Computed values

Compound	Symmetry	Functional	Remark	Magnetic moment per atom [μB per atom]
Ga$_{2}$Ta$_{2}$Zr$_{3}$Si	Cmcm, no. 63	r²SCAN	-	0.0
Hf$_{2}$ZnCaN$_{4}$	P3m1, no. 156	r²SCAN	-	0.0
Sb$_{4}$Te$_{2}$S	R$\bar{3}$m, no. 166	vdW-DF3-opt2	-	0.0
Ir$_{5}$Os$_{2}$Ru$_{3}$Re$_{2}$	Amm2, no. 38	r²SCAN	-	0.0
Bi$_{2}$PdMn$_{2}$	C2/m, no. 12	r2SCAN+rVV10	-	1.6
TiHfLa$_{3}$LiO$_{9}$	P$\bar{1}$, no. 2	r²SCAN	-	0.0
Mn$_{2}$Si$_{3}$O$_{8}$	P$\bar{1}$, no. 2	r²SCAN	-	0.0
AgLi$_{2}$F$_{6}$	P2$_{1}$/c, no. 14	r²SCAN	the magnetic order is undecided	0.1
AlSiNSeF$_{2}$	Cmcm, no. 63	r2SCAN+rVV10	-	0.0
Cs2MgTe2	Ibam	r2SCAN+rVV10	-	0.0
Cu5NbO4	P1	r²SCAN	the magnetic order is undecided	0.0
MgCaGe	Pnma, no. 62	r²SCAN	-	0.0
Cu7O6	P2/m	r²SCAN	-	0.0
VCrTe$_{4}$	P2/m, no. 10	r2SCAN+rVV10	the magnetic order is undecided	0.0
Ni₂RhIn	#216	r²SCAN	-	0.3
BeB$_{2}$C$_{2}$	P6$_{3}$/mmc, no. 194	r²SCAN	-	0.0
Y4B3	C2/m	r²SCAN	-	0.0
GeV2O4	Fd-3m	r²SCAN	-	0.0
Ni$_{5}$B$_{3}$	Amm2, no. 38	r²SCAN	-	0.0
YScO3	Ibca	r²SCAN	-	0.0
V$_{2}$RuO$_{6}$	P2$_{1}$/c, no. 14	r2SCAN+U	the magnetic order is undecided	0.2
NiSnSb2	Immm	r²SCAN	-	0.0
Fe$_{2}$NiCl$_{6}$	C2/m, no. 12	r2SCAN+U+rVV10	-	0.0
WAs	Pnma, no. 62	r2SCAN+rVV10	-	0.0
ordered Sc$_{0.8}$Al$_{0.2}$N	P6$_{3}$/mmc, no. 194	r²SCAN	-	0.0
HfFeMnN$_{3}$	Cm, no. 8	r²SCAN	-	0.0
Ir$_{3}$La$_{3}$O$_{11}$	Pn$\bar{3}$, no. 201	r²SCAN	the magnetic order is undecided	0.0
NiV$_{6}$Ge	Pm$\bar{3}$, no. 200	r²SCAN	-	0.4
Mg$_{2}$Cu$_{3}$SbO$_{6}$	P6$_{3}$/mcm, no. 193	r2SCAN+U	-	0.0
Sc$_{2}$GeSe$_{5}$	P$\bar{1}$, no. 2	r2SCAN+rVV10	-	0.0
SrCu3O4	Pm-3n	r2SCAN+U	-	0.0
neodymium(III) oxide	I4/mmm, no. 139	r²SCAN	4f moments left out	0.0